Calculated properties

crystal  space group  system  lab value  functional  calculated E_gap [eV]
Cd2HgZn2S5  Cm  (010)-oriented surface, 7.9-Å-thick slab  -  DFT-LDA  1.51
Ag3Cd2BiO6  C2/m  (010) surface, 10.1 Å film  -  WC  0.00
MgCd2Se2Te  Cmc21  -  -  DFT (PBEsol)  0.62
CaZn  Pm-3m  -  -  HSE06 hybrid DFT  0.00
YAgS2  C2  (100)-oriented surface, 10.0-Å-thick slab  -  DFT-LDA  1.77
CoNiCu2  P-6m2  -  -  HISS  0.00
RhZnSb  F-43m  -  -  HSE06 hybrid DFT  0.00
ZrSnS4  Cm  -  -  HSE06+D3(BJ)  0.95
InGeTe3  P-31m  2D slab, number of layers: 4  -  SG4  0.52
Ba2ZnNSb  P21/m  -  -  WC  0.44
Na2InGaSe4  I-4  -  -  PBEsol+D3(BJ)  1.58
K4BeP2  R-3m  -  -  HSE06 hybrid DFT  1.81
CaIr2B2  -  film, in (010) orientation,, with a thickness of about 9 Å  -  EV93  0.00
ZrTi3V2C6  C2/m  (100)-oriented surface, 13.7-Å-thick slab  -  HSE06 hybrid DFT  0.00
Sc2HfZr2Co2  P1  -  -  HSE12  0.00
Ti3VC2N2  C2/m  -  -  HSE06 hybrid DFT  0.00
PbCd3Se2Te2  Amm2  (010) surface, 10.1 Å film  -  DFT (PBEsol)  1.47
LiScPdSn  F-43m  (110)-oriented surface, 6.8-Å-thick slab  -  HSE06 hybrid DFT  0.00
ZrAuZn2  -  film, in (110) orientation,, approx. thickness 9 Å, Ag instead of the outermost Zn  -  HSE06 hybrid DFT  0.00
Ga5P2As2Sb  C2  -  -  HSE06 hybrid DFT  1.74
Ga2NP  -  film, in (110) orientation,, thickness t ≈ 9 Å (ordered-cell indices), Sb substitution at the outermost P sites  -  DFT-LDA  1.41
AgAlS2  Pna21  (010)-oriented surface, 11.8-Å-thick slab  bulk AgAlS2 (chalcopyrite, I-42d): band gap = 3.13 eV  DFT-LDA  2.01
Nb6Mn5Ru  Immm  (001)-oriented surface, 19.4-Å-thick slab  -  HSE06 hybrid DFT  0.00
HfCl2  Cm  -  -  rVV10  0.71